According to PBEsol, a Ca-on-Ba substitution in Ba2LaNbO6 (C2/m) (sublattice concentration 1/6) has a substitution energy E_sub of 0.36 eV.

At the r2SCAN+rVV10 level, an O-on-N substitution (site 5 of 6) in Hf3Zr2TaN6 (P3m1) (sublattice concentration 1/24) shows a substitution energy E_sub of -0.92 eV.

At the HSE06 level, a Sn-on-Ni substitution (site 1 of 2) in BaNi4O8 (R-3m) (sublattice concentration 1/8) (remark: doubtful: it includes the strain energy of another functional's geometry) shows a substitution energy E_sub of -2.73 eV.

At the SCAN level, a Na-on-Cr substitution in C15 NbCr2 (sublattice concentration 1/16) (remark: doubtful: it includes the strain energy of another functional's geometry) shows a substitution energy E_sub of 4.38 eV.

According to PBEsol, a Re-on-In substitution in delafossite copper indium oxide (R-3m) (sublattice concentration 1/7) has a substitution energy E_sub of 2.51 eV.

According to r2SCAN, a Mg-on-Al substitution in Ti5Al2C3 (R-3m) (sublattice concentration 1/8) has a substitution energy E_sub of 1.15 eV.

At the LDA level, a Ru-on-Ir substitution in Ba3Ir4Ge4 (I-42m) (sublattice concentration 1/12) (remark: doubtful: it includes the strain energy of another functional's geometry) shows a substitution energy E_sub of 0.52 eV.

According to PET-OMat-S (machine-learned potential), a Sr-on-La substitution (next to 3 Rh) in La8Rh3Co (R-3m) (sublattice concentration 1/16) has a substitution energy E_sub of 0.47 eV.

At the BEEF-vdW level, a Ru-on-Si substitution in chalcopyrite zinc silicon arsenide (sublattice concentration 1/8) (remark: doubtful: it includes the strain energy of another functional's geometry) shows a substitution energy E_sub of 1.22 eV.

At the vdW-DF3-opt2 level, a Re-on-W substitution in TiW3 (R-3m) (sublattice concentration 1/24) (remark: doubtful: it includes the strain energy of another functional's geometry) shows a substitution energy E_sub of -0.49 eV.

According to PET-OMat-S (machine-learned potential), a Ta-on-Fe substitution (next to 4 Fe and 4 Si) in D03 triiron silicide (sublattice concentration 1/24) has a substitution energy E_sub of 1.20 eV.

According to LDA, a Fe-on-Cu substitution in Cu2Cr3SbS8 (R-3m) (sublattice concentration 1/4) (remark: doubtful: it includes the strain energy of another functional's geometry) has a substitution energy E_sub of 0.80 eV.

According to PET-OMAD-S (machine-learned potential), a Mg-on-In substitution in rock-salt indium nitride (Fm-3m) (sublattice concentration 1/16) has a substitution energy E_sub of -1.38 eV.

According to PBEsol, Ag substituting for Rh in Ir5Rh (Amm2) (1 in 6) has a substitution energy E_sub of 1.37 eV.

At the r2SCAN+D3(BJ)-ATM level, a F-on-O substitution (site 4 of 6) in aluminum niobate (AlNbO4) (P2) (sublattice concentration 1/24) (remark: doubtful: it includes the strain energy of another functional's geometry) shows a substitution energy E_sub of 0.86 eV.

At the PET-OMat-S (machine-learned potential) level, Zn substituting for Al (site 3 of 3) in Ca2Ag4Al5 (Fmmm) (1 in 15) shows a substitution energy E_sub of -0.04 eV.

At the PBEsol level, a Ge-on-P substitution (next to 2 Al and 2 B) in GaAl3B2P6 (C2) (sublattice concentration 1/18) shows a substitution energy E_sub of 1.57 eV.

According to PET-OMat-S (machine-learned potential), an Al-on-Cr substitution in NbWCrN3 (Cm) (sublattice concentration 1/4) has a substitution energy E_sub of -1.16 eV.

At the rev-vdW-DF2 level, P substituting for Se (site 1 of 5) in W3MoS3Se5 (P3m1) (1 in 15) (remark: doubtful) shows a substitution energy E_sub of 1.14 eV.

According to PBEsol, a Cd-on-vanadium substitution in coulsonite (FeV2O4) (sublattice concentration 1/8) has a substitution energy E_sub of 2.61 eV.

At the PET-OMAD-S (machine-learned potential) level, C substituting for Ge in Cu2GeTe3 (Cm) (1 in 5) shows a substitution energy E_sub of 3.13 eV.

According to HSE06, a Te-on-Ge substitution in post-perovskite magnesium metagermanate (Cmcm) (sublattice concentration 1/6) has a substitution energy E_sub of 4.66 eV.

At the r2SCAN+D3(BJ) level, an As-on-S substitution (site 2 of 3) in Sr2ZnS3 (Pnma) (sublattice concentration 1/24) (remark: doubtful: it includes the strain energy of another functional's geometry) shows a substitution energy E_sub of 3.34 eV.

At the r2SCAN+SOC level, Hg substituting for Au in Pd2AuZn (P4/mmm) (1 in 8) shows a substitution energy E_sub of -0.32 eV.